FePdS2 [P-6m2], at 8 GPa / PBEsol (remark: doubtful) / lattice constant c 7.209 Å
orthorhombic Hf3Pt5 [Pbam, No. 55], at the lattice parameters of Hf3Rh5 / PBEsol / theoretical band gap 0.0 eV
triclinic C6H8S4 [P1, No. 1], pressurized to 4 GPa / rev-vdW-DF2 / hole mass (harmonic mean over directions) 2.345 m_e
rhombohedral ordered Ba0.5Ca0.5Zn [R3m, No. 160] / r2SCAN / density 3.803 g/cm³ / mean distance to the nearest neighbour 2.938 Å / mean distance from the Ca site to its 6 nearest neighbours 3.122 Å
orthorhombic CeRu2CP [Cmcm, No. 63], ε_biax = +2.25% in the (001) plane / PET-OMat-S (machine-learned potential) / volume 16 Å³/atom
monoclinic ordered Ge0.75Si0.25 [P21/m, No. 11], ε_biax = +1% in the (001) plane / LDA / lowest optical phonon at the zone centre (negative if imaginary) 59.33 cm⁻¹
In2GaAlN4 [Amm2], +0.5% uniaxial strain along [100] / GFN1-xTB (tight binding) / volume 15 Å³/atom
tetragonal Y4Au3Zn [P4/mmm, No. 123] / r2SCAN / formation energy -0.8 eV/atom
monoclinic ScInO3 [P2/m, No. 10] / HSE06 / theoretical smallest direct gap 3.091 eV
rhombohedral Sc2YSe [R3m, No. 160] / PET-MAD-S 1.6 (machine-learned potential) / shear modulus (Hill average) 38.09 GPa / Young's modulus (Hill average) 93.85 GPa / elastic constant C11 106.7 GPa / elastic constant C12 35.49 GPa / elastic constant C13 32.75 GPa / elastic constant C33 110.0 GPa
tetragonal ordered Fe3Ga0.5In0.5 [P4/mmm, No. 123] / r2SCAN / lattice constant a 3.763 Å / lattice constant c 7.326 Å / density 8.317 g/cm³ / mean distance to the nearest neighbour 2.584 Å
rhombohedral Ti3Te4 [R-3, No. 148], ε_biax = -1% in the (0001) plane / r2SCAN / theoretical band gap 0.0 eV